Computed values

[r2SCAN+rVV10] TlAgSbBr₆ (P-31c, trigonal): Sb NQCC (absolute value) = 15.3 MHz, highest NQR transition frequency for Sb = 4.59 MHz, electric field gradient (EFG) V_zz at bromine nuclei = 27.1 ×10²¹ V/m², η of the EFG at Br = 0.96, Br NQCC (absolute value) = 203 MHz, highest NQR transition frequency for Br = 116 MHz
[r²SCAN] Hf2TiNiPd3As4 (Pm): Ni NQCC (absolute value) = 13.9 MHz, highest NQR transition frequency for Ni = 6.97 MHz
[r²SCAN] Pd₆ZnAl (Cmmm, orthorhombic): Al NQCC (absolute value) = 7.72 MHz, highest NQR transition frequency for Al = 2.29 MHz
[r²SCAN] Co₂NiGe (P4/mmm, tetragonal): Ni NQCC (absolute value) = 19.6 MHz, highest NQR transition frequency for Ni = 9.79 MHz, electric field gradient (EFG) V_zz at germanium nuclei = -0.48 ×10²¹ V/m², η of the EFG at Ge = 0.00, Ge NQCC (absolute value) = 2.27 MHz, highest NQR transition frequency for Ge = 0.379 MHz
[r²SCAN] CuCoGeS₄ (Imma, orthorhombic): Co NQCC (absolute value) = 14.0 MHz, highest NQR transition frequency for Co = 2.81 MHz, electric field gradient (EFG) V_zz at germanium nuclei = -3.19 ×10²¹ V/m², η of the EFG at Ge = 0.11, Ge NQCC (absolute value) = 15.1 MHz, highest NQR transition frequency for Ge = 2.52 MHz
[r²SCAN] MoMn₂GeN (P4/mbm, tetragonal): Mn NQCC (absolute value) = 36.1 MHz, highest NQR transition frequency for Mn = 9.90 MHz, electric field gradient (EFG) V_zz at germanium nuclei = 5.68 ×10²¹ V/m², η of the EFG at Ge = 0.45, Ge NQCC (absolute value) = 26.9 MHz, highest NQR transition frequency for Ge = 4.41 MHz
[r²SCAN] MgCu₄Al₃ (P4/mmm, tetragonal): Cu NQCC (absolute value) = 2.26 MHz, highest NQR transition frequency for Cu = 1.14 MHz
[r²SCAN] Sr₂Au₆ZnSn (C2/m, monoclinic): Zn NQCC (absolute value) = 18.2 MHz, highest NQR transition frequency for Zn = 5.34 MHz, electric field gradient (EFG) V_zz at tin nuclei = -10.8 ×10²¹ V/m², η of the EFG at Sn = 0.22
[r²SCAN] Zr₂Cu₂GeSiAs₂ (P-4m2, tetragonal): Ge NQCC (absolute value) = 64.4 MHz, highest NQR transition frequency for Ge = 10.7 MHz, electric field gradient (EFG) V_zz at silicon nuclei = -5.87 ×10²¹ V/m², η of the EFG at Si = 0.00, electric field gradient (EFG) V_zz at arsenic nuclei = 9.64 ×10²¹ V/m², η of the EFG at As = 0.00
[r²SCAN] MgGa₂TeO₆ (C2/c, monoclinic): Ga NQCC (absolute value) = 19.4 MHz, highest NQR transition frequency for Ga = 10.4 MHz, electric field gradient (EFG) V_zz at tellurium nuclei = -33.3 ×10²¹ V/m², η of the EFG at Te = 0.57
[r2SCAN+rVV10] FeC₄PH₁₂Br₄ (F-43m, cubic): Br NQCC (absolute value) = 146 MHz, highest NQR transition frequency for Br = 73.2 MHz
[r²SCAN] VMn₂Rh (P4/mmm, tetragonal): Mn NQCC (absolute value) = 17.1 MHz, highest NQR transition frequency for Mn = 4.66 MHz, electric field gradient (EFG) V_zz at rhodium nuclei = 3.86 ×10²¹ V/m², η of the EFG at Rh = 0.00
[r²SCAN] Pt₂InBi (P-6m2, hexagonal): Bi NQCC (absolute value) = 95.1 MHz, highest NQR transition frequency for Bi = 15.9 MHz
[r²SCAN] BaNiH₆ (R-3m, rhombohedral): Ni NQCC (absolute value) = 6.81 MHz, highest NQR transition frequency for Ni = 3.41 MHz, electric field gradient (EFG) V_zz at hydrogen nuclei = 1.19 ×10²¹ V/m², η of the EFG at H = 0.17, H NQCC (absolute value) = 0.082 MHz, highest NQR transition frequency for H = 0.065 MHz
[r²SCAN] Pd8Bi2Sb (C2/m): Sb NQCC (absolute value) = 84.3 MHz, highest NQR transition frequency for Sb = 25.0 MHz
[r²SCAN] CaNb2F11 (Ibam): Nb NQCC (absolute value) = 52.5 MHz, highest NQR transition frequency for Nb = 8.09 MHz